Task: estimate the DFT-HSE06 result for the neutral point defect V_Al (site 1 of 5) in Al5NAs4 in Cm, No. 8 (30-atom cell) (remark: doubtful: the moment doesn't fit the electron count, so bands are partly filled on this k-mesh).
Answer: theoretical maximum gap around the Fermi energy 0.341 eV, theoretical occupied-unoccupied gap 0.000 eV, net spin magnetic moment per cell 1.5 μ_B and maximum local spin moment 0.345 μ_B

Task: estimate the r2SCAN+rVV10 result for the point defect Al_Si in TiRuSi in Pnma, No. 62 (1 in 8).
Answer: average DOS within approximately ±0.4 eV of the Fermi level 0.459 states/eV per atom

Q: What does DFT-PBEsol give for a neutral Pd-on-Si antisite in SrMgPdSi2 in I-4m2 (25-atom cell, from the pure elements)?
A: The formation energy E_f is 0.27 eV.

Task: estimate the WC result for the point defect In_Sn in TlHSnF6 in P1, No. 1 (1 in 4) (remark: doubtful: it includes the strain energy of another functional's geometry).
Answer: substitutional energy 1.55 eV

Q: What does DFT-r2SCAN give for NbB in Fm-3m, No. 225?
A: The lattice parameter along the a axis is 4.609 Å, the density is 7.036 g/cc, the ⟨d_NN⟩ is 2.305 Å and the avg. distance from Nb to its 6 NNs is 2.305 Å.
In the lab, NbB (Bf, orthorhombic, Cmcm) shows a density of 7.6 g/cm³.

Q: What does DFT-r2SCAN give for the (001) surface of TaNb2W8 in C2/m (13.7 Å film)?
A: The average DOS within approximately ±0.2 eV of the Fermi level is 0.661 states/eV per atom.

Q: What does DFT-PBEsol give for Ni3Bi2Te2 in C2/m, No. 12?
A: The bulk modulus B_0 is 89 GPa.

Q: What does DFT-HSE06 give for the (11-20) facet of CuGePSe in R3m, No. 160 (17.3 Å film)?
A: The ionization potential (IP) is 4.97 eV.